Simulation summary

Compound  Symmetry  Method  Mean B-site bond distance (CN = 4) [Å]
BAl7N8  Cm  DFT (PBEsol)  1.703